{"compound": "amorphous oxide with a metal composition of In:Ga:Zn = 5:1:3", "system": "O atom (bonded to 2 In, 1 Ga and 1 Zn; 3.22 Å from the defect) at an O vacancy (charge +2; the missing O was bonded to 2 In, 1 Ga and 1 Zn; nearest metals In at 2.3 Å, In at 2.3 Å, Zn at 2.5 Å, Ga at 2.9 Å and In at 3.3 Å)", "method": "r²SCAN", "remark": "not checked against measurements; a learned potential made the glass; the structure isn't a minimum in HSE06; includes a lasting rearrangement of the glass; without the cell's charged background, about 0.2 eV higher per unit of positive charge; with the core hole its sign may differ", "O 1s binding energy shift in the initial-state approximation, relative to the O mean in the pristine film [eV]": 0.69, "initial-state O 1s core-level shift (CLS) from the same atom's binding energy in the pristine structure [eV]": 0.06}
{"compound": "amorphous oxide with a metal composition of In:Ga:Zn = 2:1:1", "system": "O atom (bonded to 3 In and 1 Zn; to 2 In and 1 Zn without the defect; 3.63 Å from the defect) at interstitial H (charge -1; as a hydroxyl; nearest metals In at 2.7 Å, In at 2.8 Å, In at 2.9 Å, Ga at 2.9 Å and Ga at 2.9 Å)", "method": "r²SCAN", "remark": "not checked against measurements; a learned potential made the glass; metals trap two of the electrons, and in HSE06 such forms are almost never as stable as charge +1; includes a lasting rearrangement of the glass; without the cell's charged background, about 0.2 eV higher per unit of positive charge; with the core hole its sign may differ", "O 1s binding energy shift in the initial-state approximation, relative to the O mean in the pristine film [eV]": 0.04, "initial-state O 1s core-level shift (CLS) from the same atom's binding energy in the pristine structure [eV]": -0.28}
{"compound": "amorphous oxide with a metal composition of In:Ga:Zn = 2:3:1", "system": "O atom (neighbours Ga at 1.87 Å (which has 4 O), In at 2.15 Å (5 O), In at 2.18 Å (6 O); 2.6 Å from the defect) at an O vacancy (charge +2; the missing O was bonded to 1 In and 2 Ga; nearest metals Ga at 2.2 Å, In at 2.3 Å, Ga at 2.4 Å, Ga at 3.4 Å and Zn at 3.5 Å)", "method": "r²SCAN", "remark": "not checked against measurements; a learned potential made the glass; without the cell's charged background, about 0.2 eV higher per unit of positive charge; with the core hole its sign may differ", "O 1s binding energy shift in the initial-state approximation, relative to the O mean in the pristine film [eV]": 0.17, "initial-state O 1s core-level shift (CLS) from the same atom's binding energy in the pristine structure [eV]": 0.84}
{"compound": "amorphous oxide with a metal composition of In:Ga:Zn = 1:1:2", "system": "O atom (bonded to 1 Ga and 3 Zn; 3.42 Å from the defect) at interstitial H (charge -1; as a hydroxyl; nearest metals Zn at 2.3 Å, Zn at 2.4 Å, In at 2.5 Å, Zn at 2.8 Å and Zn at 3.1 Å)", "method": "r²SCAN", "remark": "not checked against measurements; a learned potential made the glass; metals trap two of the electrons, and in HSE06 such forms are almost never as stable as charge +1; without the cell's charged background, about 0.2 eV higher per unit of positive charge; with the core hole its sign may differ", "O 1s binding energy shift in the initial-state approximation, relative to the O mean in the pristine film [eV]": -0.31, "initial-state O 1s core-level shift (CLS) from the same atom's binding energy in the pristine structure [eV]": -0.23}
{"compound": "amorphous ternary oxide containing indium and zinc in a mole ratio of 1 to 1", "system": "O atom (neighbours Zn at 1.98 Å (which has 4 O), Zn at 2.00 Å (4 O), Zn at 2.06 Å (4 O), In at 2.17 Å (5 O); 2.73 Å from the defect) at an O vacancy (charge 0; the missing O was bonded to 3 In; nearest metals In at 1.8 Å, In at 1.9 Å, In at 2.7 Å, Zn at 3.0 Å and Zn at 3.3 Å)", "method": "r²SCAN", "remark": "not checked against measurements; a learned potential made the glass; with the core hole its sign may differ", "O 1s binding energy shift in the initial-state approximation, relative to the O mean in the pristine film [eV]": 0.22, "initial-state O 1s core-level shift (CLS) from the same atom's binding energy in the pristine structure [eV]": 0.25}
{"compound": "amorphous ternary oxide containing indium and gallium in a mole ratio of 3 to 1", "system": "O atom (bonded to 2 In and 1 Ga; to 3 In and 1 Ga without the defect; 3.08 Å from the defect) at an O vacancy holding one H (charge -1; as H on metal; the missing O was bonded to 4 In; nearest metals Ga at 1.6 Å, In at 2.2 Å, In at 2.3 Å, In at 2.6 Å and In at 3.7 Å)", "method": "r²SCAN", "remark": "not checked against measurements; a learned potential made the glass; it may ionize in a larger cell; metals trap two of the electrons, and in HSE06 such forms are almost never as stable as charge +1; without the cell's charged background, about 0.2 eV higher per unit of positive charge; with the core hole its sign may differ", "O 1s binding energy shift in the initial-state approximation, relative to the O mean in the pristine film [eV]": -0.42, "initial-state O 1s core-level shift (CLS) from the same atom's binding energy in the pristine structure [eV]": -0.15}
{"compound": "amorphous HfO2 on amorphous InGaZn4O7", "system": "model's only O atom bonded to two Hf, one Ga and one Zn in the amorphous HfO2 in a stack", "method": "PBEsol on HSE06 geometries", "remark": "atoms' shifts narrowly missed their lab check; one small model of the interface; includes this model's interface dipole", "initial-state O 1s BE shift vs. the mean BE inside a-InGaZn4O7 [eV]": -0.74}
{"compound": "amorphous InGaZnO4 (cooled at 270 K/ps)", "system": "O atom (bonded to 2 Ga and 1 Zn; 2.74 Å from the defect) at an O vacancy holding two H (charge +2; as one H on metal and a hydroxyl; the missing O was bonded to 2 Ga and 1 Zn; nearest metals Ga at 1.8 Å, Zn at 1.9 Å, Ga at 2.4 Å, In at 2.8 Å and Zn at 3.6 Å)", "method": "r²SCAN", "remark": "not checked against measurements; a learned potential made the glass; includes a lasting rearrangement of the glass; without the cell's charged background, about 0.2 eV higher per unit of positive charge; with the core hole its sign may differ", "O 1s binding energy shift in the initial-state approximation, relative to the O mean in the pristine film [eV]": -0.16, "initial-state O 1s core-level shift (CLS) from the same atom's binding energy in the pristine structure [eV]": 0.31}
{"compound": "amorphous oxide with a metal composition of In:Ga:Zn = 3:1:2", "system": "O atom (bonded to 1 In, 1 Ga and 2 Zn; 3.91 Å from the defect) at an O vacancy (charge 0; the missing O was bonded to 2 In, 1 Ga and 1 Zn; nearest metals Ga at 1.5 Å, In at 1.9 Å, Zn at 2.0 Å, In at 2.6 Å and Ga at 3.0 Å)", "method": "r²SCAN", "remark": "not checked against measurements; a learned potential made the glass; with the core hole its sign may differ", "O 1s binding energy shift in the initial-state approximation, relative to the O mean in the pristine film [eV]": 0.43, "initial-state O 1s core-level shift (CLS) from the same atom's binding energy in the pristine structure [eV]": 0.06}
{"compound": "amorphous ternary oxide containing indium and zinc in a mole ratio of 1 to 2", "system": "O atom (bonded to 2 In and 2 Zn; 3.91 Å from the defect) at an O vacancy (charge 0; the missing O was bonded to 1 In and 3 Zn; nearest metals In at 1.3 Å, Zn at 1.7 Å, Zn at 2.4 Å, Zn at 2.6 Å and Zn at 3.5 Å)", "method": "r²SCAN", "remark": "not checked against measurements; a learned potential made the glass; with the core hole its sign may differ", "O 1s binding energy shift in the initial-state approximation, relative to the O mean in the pristine film [eV]": -0.30, "initial-state O 1s core-level shift (CLS) from the same atom's binding energy in the pristine structure [eV]": -0.01}
{"compound": "HfO2 on Ge(001)", "system": "model's only O atom bonded to three Hf and one Ge in the amorphous HfO2 in a stack", "method": "PBEsol on HSE06 geometries", "remark": "atoms' shifts narrowly missed their lab check; one small model of the interface", "initial-state O 1s BE shift vs. the mean BE inside a-HfO2 [eV]": 0.82}
{"compound": "amorphous oxide with a metal composition of In:Ga:Zn = 1:4:1", "system": "O atom (bonded to 2 Ga and 1 Zn; 3.02 Å from the defect) at an O vacancy holding one H (charge +1; as H on metal; the missing O was bonded to 3 Ga; nearest metals Ga at 1.8 Å, Ga at 2.3 Å, Ga at 2.8 Å, Ga at 3.0 Å and Ga at 3.1 Å)", "method": "r²SCAN", "remark": "not checked against measurements; a learned potential made the glass; without the cell's charged background, about 0.2 eV higher per unit of positive charge; with the core hole its sign may differ", "O 1s binding energy shift in the initial-state approximation, relative to the O mean in the pristine film [eV]": -0.37, "initial-state O 1s core-level shift (CLS) from the same atom's binding energy in the pristine structure [eV]": 0.08}
{"compound": "SiO2/Si0.75Ge0.25(110) stack with the Si0.75Ge0.25 coherently strained to silicon", "system": "model's only O atom bonded to one H and one Si in the amorphous SiO2 in a stack", "method": "PBEsol on HSE06 geometries", "remark": "atoms' shifts narrowly missed their lab check; one small model of the interface", "initial-state O 1s BE shift vs. the mean BE inside a-SiO2 [eV]": -0.26}
{"compound": "amorphous In-Ga-Zn oxide (In:Ga:Zn = 1:1:4)", "system": "O atom (bonded to 2 In, 1 Ga and 1 Zn; 3.92 Å from the defect) at interstitial H (charge -1; as H on metal; nearest metals Zn at 1.7 Å, Zn at 1.7 Å, In at 2.8 Å, Ga at 3.0 Å and Zn at 3.4 Å)", "method": "r²SCAN", "remark": "not checked against measurements; a learned potential made the glass; usually not the lowest form at this charge; without the cell's charged background, about 0.2 eV higher per unit of positive charge; with the core hole its sign may differ", "O 1s binding energy shift in the initial-state approximation, relative to the O mean in the pristine film [eV]": 0.13, "initial-state O 1s core-level shift (CLS) from the same atom's binding energy in the pristine structure [eV]": -0.15}
{"compound": "amorphous oxide with a metal composition of In:Ga:Zn = 5:1:6", "system": "O atom (bonded to 3 In and 2 Zn; to 3 In and 1 Zn without the defect; 2.42 Å from the defect) at an O vacancy holding one H (charge -1; as H on metal; the missing O was bonded to 1 In and 3 Zn; nearest metals Zn at 1.6 Å, Zn at 1.8 Å, In at 2.0 Å, Zn at 2.2 Å and Zn at 3.1 Å)", "method": "r²SCAN", "remark": "not checked against measurements; a learned potential made the glass; it may ionize in a larger cell; metals trap two of the electrons, and in HSE06 such forms are almost never as stable as charge +1; without the cell's charged background, about 0.2 eV higher per unit of positive charge; with the core hole its sign may differ", "O 1s binding energy shift in the initial-state approximation, relative to the O mean in the pristine film [eV]": 0.05, "initial-state O 1s core-level shift (CLS) from the same atom's binding energy in the pristine structure [eV]": 0.19}
{"compound": "amorphous oxide with a metal composition of In:Ga:Zn = 2:1:2", "system": "O atom (bonded to 2 Ga and 1 Zn; 2.59 Å from the defect) at interstitial H (charge -1; as H on metal; nearest metals Zn at 1.6 Å, In at 2.1 Å, Zn at 2.5 Å, Ga at 2.5 Å and Zn at 3.2 Å)", "method": "r²SCAN", "remark": "not checked against measurements; a learned potential made the glass; usually not the lowest form at this charge; includes a lasting rearrangement of the glass; without the cell's charged background, about 0.2 eV higher per unit of positive charge; with the core hole its sign may differ", "O 1s binding energy shift in the initial-state approximation, relative to the O mean in the pristine film [eV]": 0.36, "initial-state O 1s core-level shift (CLS) from the same atom's binding energy in the pristine structure [eV]": -0.05}
{"compound": "amorphous ternary oxide containing indium and gallium in a mole ratio of 1 to 1", "system": "O atom (bonded to 2 In and 2 Ga; to 1 In and 2 Ga without the defect; 2.96 Å from the defect) at an O vacancy (charge 0; the missing O was bonded to 3 In; nearest metals In at 1.7 Å, In at 1.9 Å, In at 2.6 Å, Ga at 3.4 Å and Ga at 3.5 Å)", "method": "r²SCAN", "remark": "not checked against measurements; a learned potential made the glass; with the core hole its sign may differ", "O 1s binding energy shift in the initial-state approximation, relative to the O mean in the pristine film [eV]": 0.30, "initial-state O 1s core-level shift (CLS) from the same atom's binding energy in the pristine structure [eV]": 0.29}
{"compound": "amorphous oxide with a metal composition of In:Ga:Zn = 1:3:2", "system": "O atom (of a hydroxyl; neighbours Ga at 1.91 Å (which has 4 O), Zn at 2.02 Å (4 O), In at 2.53 Å (5 O); H at 0.975 Å; 0.98 Å from the defect) at interstitial H (charge +1; as a hydroxyl; nearest metals Ga at 2.4 Å, Zn at 2.5 Å, Ga at 2.9 Å, In at 3.0 Å and In at 3.0 Å)", "method": "r²SCAN", "remark": "not checked against measurements; a learned potential made the glass; without the cell's charged background, about 0.2 eV higher per unit of positive charge; with the core hole its sign may differ", "O 1s binding energy shift in the initial-state approximation, relative to the O mean in the pristine film [eV]": 1.24, "initial-state O 1s core-level shift (CLS) from the same atom's binding energy in the pristine structure [eV]": 2.05}
{"compound": "am-In2O3", "system": "O atom (bonded to 3 In; 3.18 Å from the defect) at an O vacancy (charge 0; the missing O was bonded to 4 In; nearest metals In at 1.6 Å, In at 1.8 Å, In at 2.4 Å, In at 2.5 Å and In at 3.7 Å)", "method": "r²SCAN", "remark": "not checked against measurements; a learned potential made the glass; with the core hole its sign may differ", "O 1s binding energy shift in the initial-state approximation, relative to the O mean in the pristine film [eV]": 0.05, "initial-state O 1s core-level shift (CLS) from the same atom's binding energy in the pristine structure [eV]": 0.06}
{"compound": "amorphous ternary oxide containing gallium and zinc in a mole ratio of 2 to 1", "system": "O atom (bonded to 2 Ga and 1 Zn; 2.68 Å from the defect) at interstitial H (charge -1; as H on metal; nearest metals Zn at 1.6 Å, Zn at 1.7 Å, Zn at 2.4 Å, Zn at 2.8 Å and Ga at 3.5 Å)", "method": "r²SCAN", "remark": "not checked against measurements; a learned potential made the glass; usually not the lowest form at this charge; includes a lasting rearrangement of the glass; without the cell's charged background, about 0.2 eV higher per unit of positive charge; with the core hole its sign may differ", "O 1s binding energy shift in the initial-state approximation, relative to the O mean in the pristine film [eV]": -0.26, "initial-state O 1s core-level shift (CLS) from the same atom's binding energy in the pristine structure [eV]": -0.11}
{"compound": "amorphous In-Zn oxide (In:Zn = 1:3)", "system": "interstitial H (charge +1)", "method": "r²SCAN", "remark": "not checked against measurements; a learned potential made the glass; without the cell's charged background, about 0.2 eV higher per unit of positive charge; with the core hole its sign may differ; some sites include a lasting rearrangement of the glass", "initial-state O 1s core-level shift (CLS) in binding energy versus the same atoms in the pristine host, averaged first over non-OH O within a 4 Å radius of the defect and then over 15 defect sites [eV]": 0.07, "initial-state ΔEB(O 1s) (mean for non-hydroxyl O within 4 Å of the defect, referenced to the same atoms in the defect-free cell, lowest of 15 sites) [eV]": -0.11, "initial-state ΔEB(O 1s) (mean for non-hydroxyl O within 4 Å of the defect, referenced to the same atoms in the defect-free cell, highest of 15 sites) [eV]": 0.19}
{"compound": "am-Ga2O3", "system": "O atom (bonded to 3 Ga; 2.98 Å from the defect) at an O vacancy (charge 0; the missing O was bonded to 3 Ga; nearest metals Ga at 1.6 Å, Ga at 1.6 Å, Ga at 3.0 Å, Ga at 3.1 Å and Ga at 3.8 Å)", "method": "r²SCAN", "remark": "not checked against measurements; a learned potential made the glass; with the core hole its sign may differ", "O 1s binding energy shift in the initial-state approximation, relative to the O mean in the pristine film [eV]": 0.37, "initial-state O 1s core-level shift (CLS) from the same atom's binding energy in the pristine structure [eV]": -0.14}
{"compound": "amorphous In-Ga-Zn oxide (In:Ga:Zn = 3:1:1)", "system": "O atom (bonded to 2 In and 2 Zn; 3.76 Å from the defect) at interstitial H (charge +1; as a hydroxyl; nearest metals Ga at 2.5 Å, Zn at 2.6 Å, In at 2.7 Å, In at 2.9 Å and In at 3.1 Å)", "method": "r²SCAN", "remark": "not checked against measurements; a learned potential made the glass; without the cell's charged background, about 0.2 eV higher per unit of positive charge; with the core hole its sign may differ", "O 1s binding energy shift in the initial-state approximation, relative to the O mean in the pristine film [eV]": -0.01, "initial-state O 1s core-level shift (CLS) from the same atom's binding energy in the pristine structure [eV]": 0.10}
{"compound": "amorphous ternary oxide containing indium and gallium in a mole ratio of 1 to 2", "system": "O atom (bonded to 3 Ga; 2.92 Å from the defect) (the higher in shift of 2 such) at an O vacancy holding two H (charge +2; as one H on metal and a hydroxyl; the missing O was bonded to 1 In and 2 Ga; nearest metals Ga at 1.8 Å, In at 2.1 Å, Ga at 2.2 Å, In at 3.3 Å and Ga at 3.6 Å)", "method": "r²SCAN", "remark": "not checked against measurements; a learned potential made the glass; the structure isn't a minimum in HSE06; without the cell's charged background, about 0.2 eV higher per unit of positive charge; with the core hole its sign may differ", "O 1s binding energy shift in the initial-state approximation, relative to the O mean in the pristine film [eV]": 0.52, "initial-state O 1s core-level shift (CLS) from the same atom's binding energy in the pristine structure [eV]": 0.14}